Simulation summary

Crystal	Symmetry	System	Theory	Remark	Result
CHC(C)OH adsorbed on Ir(100)	-	-	rev-vdW-DF2	-	shortest C-Ir distance (adsorbate C, surface Ir) 1.93 Å; intra-adsorbate C–C bond length 1.43 Å; C–H bond length in the adsorbate 1.10 Å; C–O bond length in the adsorbate 1.33 Å; O–H bond length in the adsorbate 0.98 Å
α-aluminum fluoride	-	interstitial argon, with the pure elements as reservoirs	r2SCAN with HSE06 band edges	a lower state may be missing; not checked against measurements	formation energy with the Fermi level at midgap 3.62 eV; stable charge state q at midgap EF 0.00 e
the gas-phase protolysis BBr2I + HI → BBrI2 + HBr	-	-	transition-state theory with Eckart tunneling on ωB97M-V//ωB97X-D3(BJ)	this method missed its lab check on rates	log10 of the ratio of reaction rate to collision rate at 100 °C in the high-pressure limit -17.2; log10 of the ratio of reaction rate to collision rate at 200 °C in the high-pressure limit -14.4; log10 of the ratio of reaction rate to collision rate at 300 °C in the high-pressure limit -12.5; log10 of the ratio of reaction rate to collision rate at 400 °C in the high-pressure limit -11.2
amorphous Ga-Zn-O with Ga:Zn = 2:1	-	O atom (bonded to 2 Ga and 1 Zn; 2.82 Å from the defect) at interstitial H (charge -1; as a hydroxyl; nearest metals Ga at 2.5 Å, Ga at 2.5 Å, Ga at 2.6 Å, Ga at 3.0 Å and Ga at 3.1 Å)	HSE06 on r2SCAN geometries	such values missed their lab check; a learned potential made the glass; metals trap two of the electrons; includes a lasting rearrangement of the glass; the sign means little, as η is near 1	¹⁷O quadrupole coupling C_Q (eQV_zz/h) -5.50 MHz
clean Cu(111)	-	intact adsorbed Et2S, coverage 1.14 per nm²	r2SCAN on r2SCAN+rVV10 geometries	-	work function with the adsorbate present 3.33 eV
H3O⁺-mediated Si–O bond hydrolysis in Si(OH)2F–OSi(OH)3 (SiO2 cluster model) in aqueous solution	-	6 further explicit waters, etchant at 1 mol/L, associative path	LC-ωPBE-D3(BJ)/SMD//B3LYP-D4	this method missed its lab check; probably too high, as the hydronium must stay beside the bond	free energy of the pre-reaction complex with respect to the isolated reactants at 25 °C 14.1 kJ mol⁻¹; ΔG at 25 °C from the separated reactants to the first transition state (Si–O bond formation with hydrogen transfer) 53.9 kJ mol⁻¹; Gibbs free energy at 25 °C of adduct intermediate Int1 referenced to the infinitely separated reactants 49.8 kJ mol⁻¹; G(TS2) − G(separated reactants) for H transfer at 25 °C 57.4 kJ mol⁻¹; ΔG(IM2) relative to isolated reactants (adduct, T = 25 °C) 57.8 kJ mol⁻¹; TS3 free energy vs. free reactants (Si-O bond rupture, 25 °C) 63.2 kJ mol⁻¹
zincblende gallium arsenide	F-43m	tungsten atom occupying a gallium lattice site, charge +1, spin 1, about Td symmetry, nucleus: W with 4 As at 2.46 Å, part of the defect and with the most spin	HSE06	transition-metal guests' couplings missed their lab check; much of the isotropic part may be the PAW potential's error; the PAW potential made test molecules' isotropic parts too large; the orbital term is left out, and may be large; the isotropic part lacks core polarization; in a test radical the isotropic part was over 25% off the all-electron value	A_iso(¹⁸³W) -50.2 MHz
alpha-niobium dioxide	I4_1/a	interstitial silver	r2SCAN with HSE06 band edges	a further charge may be stable; a lower state may be missing	most positive stable charge state 1 e; lowest stable charge state 0.00 e
4H-silicon carbide	P6_3mc	beryllium-titanium pair (Be_Si–Ti_Si), on the hexagonal site of Si and the quasi-cubic site of Si, net spin 2 μB at charge 0 and 1 μB at charge -1	r2SCAN	the spin is unsure; this method missed its lab check	trap level Et − Ev (0/−) 0.21 eV; trap depth Ec − Et (0/−) 2.40 eV
tungsten disilicide	I4/mmm	V_WV_Si	RPBE	not checked against measurements; uses lower magnetic states in which it wasn't relaxed; may not be converged with the cell's size	E_bind (energy released on pairing) for Si vacancy and W vacancy 0.32 eV
A-type lanthanum oxide	-	yttrium-hydrogen pair (Y_La–H_i), charge -1, atom: Y with 7 O at 2.20 to 2.85 Å, part of the defect	PBEsol ΔSCF on r2SCAN geometries	such values missed their lab check, which had only other elements	Y 3d core-level shift with respect to Y_La in the 0 charge state -0.20 eV
low-density a-InGaZnO4 (ρ = 4.75 g/cm³)	-	In atom (bonded to 5 O; 2.63 Å from the defect) at an O vacancy (charge +2; the missing O was bonded to 1 In, 1 Ga and 2 Zn; nearest metals Zn at 1.9 Å, Ga at 2.2 Å, In at 2.6 Å, Zn at 2.7 Å and Zn at 3.0 Å)	HSE06 on r2SCAN geometries	such values missed their lab check, which had only other elements; a learned potential made the glass; includes a lasting rearrangement of the glass	¹¹⁵In quadrupolar coupling constant C_Q 252 MHz